Computed values

| Formula | Space group | Case | Theory | Remark | Result |
|---|---|---|---|---|---|
| Ir on Fe(100) in pseudomorphic registry | - | 2 ML | r2SCAN+rVV10 | - | work function 5.76 eV; shortest distance from the first layer to substrate Fe 2.57 Å; Bader charge per atom of the first layer -0.34 e; magnitude of the top layer's Hirshfeld spin moment per atom 0.61 μB; top layer's d-band centre relative to the Fermi level -1.88 eV |
| reaction Ru(Me-amd)(CO)* → Ru(Me-amd)* + CO* on Ru(10-11) | - | Me-amd: N,N'-dimethylacetamidinate | harmonic transition-state theory on optB88-vdW//rev-vdW-DF2 | the same calculation in rev-vdW-DF2 missed its lab check on barriers; close to its periodic image, so may depend on the cell's size | log10 of the forward rate constant in s⁻¹ (200 °C) 9.1; log10 of the forward rate constant in s⁻¹ (300 °C) 9.8; log10 of the forward rate constant in s⁻¹ (400 °C) 10.4 |
| gas-phase reaction WF6 + Si(OH)(NH2)3 → W(OSi(NH2)3)F5 + HF | - | second reactant: a molecular model of a silanol on nitride; surface modeled: silicon nitride | transition-state theory with Eckart tunneling on PW6B95-D3(BJ)//ωB97X-D3(BJ) | not checked against measurements | log10 of the rate constant in cm³ molecule⁻¹ s⁻¹ (100 °C, high-pressure limit) -20.9; log10 of the rate constant in cm³ molecule⁻¹ s⁻¹ (200 °C, high-pressure limit) -19.7; log10 of the rate constant in cm³ molecule⁻¹ s⁻¹ (300 °C, high-pressure limit) -18.9; log10 of the rate constant in cm³ molecule⁻¹ s⁻¹ (400 °C, high-pressure limit) -18.4 |
| unsupported (110) slab of rutile SnO<sub>2</sub> (space group P42/mnm) containing 8 cation layers | - | clean surface | r2SCAN+rVV10 | the same calculation in HSE06 missed its lab check; the k-mesh can miss a band edge | ionisation energy (from the bulk band edge, mean of both faces) 8.28 eV |
| a free-standing (101) film of 8 cation layers cut from non-polar orthorhombic (Pbcn) HfO2 | - | indexed on a 4.9 × 5.7 × 5.2 Å cell, bare | one-shot HSE06 on r2SCAN+rVV10 orbitals and geometries | not checked against measurements; the k-mesh can miss a band edge | ionisation energy (mean of both faces) 7.56 eV; electron affinity (mean of both faces) 1.99 eV; calculated band gap (counting any surface states) 5.57 eV |
| amorphous In-Zn-O with In:Zn = 2:1 | - | O atom (bonded to 3 In; 2.72 Å from the defect) at an O vacancy (charge 0; the missing O was bonded to 3 In and 1 Zn; nearest metals In at 1.7 Å, Zn at 1.8 Å, In at 2.2 Å, In at 3.0 Å and In at 3.3 Å) | DFT (r2SCAN) | not checked against measurements; a learned potential made the glass; it may ionize in a larger cell; with the core hole its sign may differ | initial-state O 1s binding-energy shift (relative to its element's mean in the defect-free film) -0.37 eV; initial-state O 1s binding-energy shift (relative to the same atom without the defect) 0.10 eV |
| amorphous Al2O3 with 7.2 OH per nm² | - | reaction O-H* + Hf(NMe2)4 → O-Hf(NMe2)3* + HNMe2 (Hf(NMe2)4 = tetrakis(dimethylamido)hafnium) at a full inhibitor layer of (dimethylamino)trimethylsilane (bound by SiMe3(NMe2) + H* → SiC3H9* + C2H7N; 2.7 per nm²), 1.11 nm² cell | r2SCAN+rVV10 | one patch of a glass that a learned potential made; the slab has a lower form | Bader charge of the reacting O atom at the transition state -1.51 e; Bader charge of the reacting H atom at the transition state 0.55 e; Bader charge of the reacting Hf atom at the transition state 2.49 e; Bader charge of the reacting N atom at the transition state -1.26 e |
| threefold-coordinated N with a dangling bond (bonded to two Si and one Al) near Si<sub>3</sub>N<sub>4</sub>/Al<sub>0.25</sub>Ga<sub>0.75</sub>N interfaces on polar Al<sub>0.25</sub>Ga<sub>0.75</sub>N faces | - | 1.1 Å into the amorphous Si3N4 from interface 1, the metal face, (0001), of Al0.25Ga0.75N against Si3N4 | hybrid DFT (HSE06) | one site in one model | net spin moment (charge state -1) 0.00 μB; length of the N atom's shortest bond, to Si (charge state -1) 1.739 Å; intrinsic atomic orbital (IAO) charge of the N atom (charge state -1) -1.10 e |
| [Ru(H<sub>2</sub>O)<sub>6</sub>]²⁺ + C<sub>6</sub>H<sub>4</sub>N<sub>3</sub>⁻ = [Ru(C<sub>6</sub>H<sub>4</sub>N<sub>3</sub>)(H<sub>2</sub>O)<sub>5</sub>]⁺ + H<sub>2</sub>O (aqueous) | - | ligand, in any protonation state: benzotriazole | r2SCAN-D4/SMD//B3LYP-D4 with 12 explicit outer waters | the same calculation in ωB97M-V/SMD missed its lab check; the method's mean absolute error on like measurements is 1.9 log units; a structure keeps a stray imaginary mode | log10 of the binding constant at 25 °C 17.3 |
| Cl-loss channel forming IrOCl<sub>3</sub>⁻ in DEA to gaseous IrOCl<sub>4</sub> | - | - | CCSD(T)//ωB97X-D3(BJ) | not checked against measurements; some of this molecule's thresholds have a large triples correction; a ground state's spin is unsure | thermochemical threshold energy at 0 K -2.43 eV |
| vacant O site in amorphous Ga–Zn oxide (Ga:Zn = 2:1) | - | - | HISS | a learned potential made the glass; not checked against measurements; in r2SCAN it would probably ionise first at most sites; a larger cell would probably lower r2SCAN's barrier at some sites | standard deviation over sites of the lowest single-hop barrier (charge 0, the vacancy moves) 0.71 eV |
| H interstitial in 2:3:1 (In:Ga:Zn) amorphous In-Ga-Zn oxide | - | S2 (174-atom structural model) | HISS | a learned potential made the glass; the activation energy is too high, to judge by measurements | long-range migration barrier from the deepest site (charge +1) 1.45 eV |
| SiO<sub>2</sub> (amorphous, Si-CH<sub>3</sub> coverage 4.1 nm⁻²) | - | etch step (*O)2Si(CH3)2 + HF(g) + HF(g) → (*O)SiF(CH3)2 + *OH + HF(g) (HF breaking the Si-O back bond, with a second HF as the proton's relay), Si site with initial bond lengths Si-O 1.64, 1.65 Å and Si-C 1.84, 1.85 Å, breaking the 1.65 Å bond, 1.45 nm² cell | RPBE//r2SCAN+rVV10 | not checked against measurements; may include the release of crowding strain; one patch of a glass that a learned potential made; one site of one small amorphous model | reaction energy (from the separated reactants to the separated products) -0.46 eV; reaction energy (from the separated reactants to the adsorbed products, before desorption) -0.33 eV |
| amorphous In-Ga oxide (In:Ga = 1:2) | - | In atom (bonded to 5 O; 3.81 Å from the defect) at an O vacancy (charge +2; the missing O was bonded to 4 In; nearest metals In at 2.0 Å, In at 2.2 Å, In at 2.5 Å, Ga at 3.2 Å and In at 3.5 Å) | DFT (r2SCAN) | not checked against measurements; a learned potential made the glass; includes a lasting rearrangement of the glass; without the cell's charged background, about 0.2 eV higher per unit of positive charge; with the core hole its sign may differ | initial-state In 1s binding-energy shift (relative to its element's mean in the defect-free film) -0.04 eV; initial-state In 1s binding-energy shift (relative to the same atom without the defect) -0.03 eV |
| aqueous species Sc(C<sub>2</sub>H<sub>5</sub>O<sub>7</sub>P<sub>2</sub>)(OH)(H<sub>2</sub>O)<sub>3</sub>⁻ | - | distorted octahedral, singlet, ligand bound by 2 phosphoryl O, protonated at alcohol O and phosphoryl O; ligand, in any protonation state: 1-hydroxyethane-1,1-diphosphonate | B3LYP-D4/C-PCM with no outer waters | - | highest harmonic wavenumber 3844 cm-1 |
| amorphous InGaZnO4 | - | In atom (bonded to 6 O; 3.63 Å from the defect) at interstitial H (charge +1; as a hydroxyl; nearest metals Zn at 2.3 Å, In at 2.5 Å, In at 2.6 Å, Ga at 2.8 Å and Zn at 3.0 Å) | HSE06 on r2SCAN geometries | such values missed their lab check, which had only other elements; a learned potential made the glass | quadrupole coupling C_Q of ¹¹⁵In 123 MHz |
| perovskite BaTiO3 with 2 Zr for Ti in 8 formula units | - | one quasi-random cell, stress-free | r2SCAN+rVV10 | not checked against measurements | energy relative to 0.75 perovskite BaTiO3 + 0.25 perovskite BaZrO3 17.6 meV per formula unit |
| amorphous In-Ga-O with In:Ga = 3:1 | - | O atom (bonded to 1 In and 2 Ga; to 1 In and 3 Ga without the defect; 3.74 Å from the defect) at interstitial H (charge -1; as a hydroxyl; nearest metals Ga at 2.4 Å, Ga at 2.5 Å, In at 2.7 Å, Ga at 2.8 Å and In at 3.0 Å) | HSE06 on r2SCAN geometries | such values missed their lab check; a learned potential made the glass; it may ionize in a larger cell; metals trap two of the electrons, and in HSE06 such forms are almost never as stable as charge +1; includes a lasting rearrangement of the glass | quadrupole coupling C_Q of ¹⁷O -5.14 MHz |
| ZB Al<sub>0.83</sub>Sc<sub>0.17</sub>N containing 16.7% lanthanum (cation basis) | - | σ = 0, single SQS configuration, Al<sub>32</sub>Sc<sub>8</sub>La<sub>8</sub>N<sub>48</sub> | DFT (LDA) | not checked against measurements | lattice constant a 4.596 Å |
| *CH<sub>3</sub>N(C)CH<sub>3</sub> → *CH<sub>3</sub>N(C)CH<sub>2</sub> + *H over W(110) | - | - | rev-vdW-DF2 | not checked against measurements | reaction energy (each species adsorbed separately) -0.36 eV |
| amorphous form of Ga<sub>2</sub>O<sub>3</sub> | - | Ga atom (neighbours O at 1.85, 1.89 and 1.98 Å; nearest metal Ga at 3.14 Å; 2.42 Å from the defect) with the most spin in its sphere at an O vacancy holding one H (charge 0; as H on metal; the missing O was bonded to 3 Ga; nearest metals Ga at 2.2 Å, Ga at 2.4 Å, Ga at 2.6 Å, Ga at 3.1 Å and Ga at 3.3 Å) | HSE06 on r2SCAN geometries | a learned potential made the glass; this form is never the stable one in HSE06 | net s spin on the atom (in its PAW sphere) 0.237 electrons; net p spin on the atom (in its PAW sphere) 0.142 electrons; net d spin on the atom (in its PAW sphere) 0.001 electrons |
| Al(C2H5)Cp adsorbed on Al/Co-terminated CoAl(110) | - | - | rev-vdW-DF2 | this method missed its lab check | formation energy (against Al(s), CH4(g) and H2(g)) 4.28 eV |
| Ta<sub>2</sub>N | P-31m | cobalt impurity atoms dissolved, Δμ<sub>i</sub> ≤ 0 and vacancy E<sub>f</sub> ≥ 0 as the only bounds on the rich limits, no limits from other compounds | DFT (r2SCAN) | this method missed its lab check; this route is in doubt | equilibrium activation energy of diffusion by Ta vacancies, from its most stable site (Ta-rich) 5.43 eV; equilibrium activation energy of diffusion by Ta vacancies, from its most stable site (N-rich) 3.89 eV |
| GaN | F-43m | substitutional P on the N site at the (111) intrinsic stacking fault, in the q = 0 charge state | DFT (r2SCAN) | not checked against measurements | segregation energy (on the site nearest the fault plane, negative if bound) 0.087 eV; segregation energy (on the lowest site near the fault, negative if bound) -0.007 eV; change in the fault energy per 1% of sites (estimated for a dilute random solution) 2.4 mJ/m² |